Computed values

## EuPtCd in #62
r2SCAN results
computed band-gap energy: 0.00 eV